1. RuF5 adsorbed on the C2H5-precovered Al-terminated RuAl(100) surface (4.7 C2H5/nm²), 1.07 nm² cell: rev-vdW-DF2 (remark: the layer rearranges into a higher form than its reference, and a lower one may exist; it may split as it lands) shortest Ru–Al bond length between adsorbate and surface 2.72 Å, minimum Ru(ads)-Ru(surf) bond distance 3.05 Å, shortest F–Al bond length between adsorbate and surface 1.77 Å, longest ruthenium-fluorine bond length in the adsorbate 2.09 Å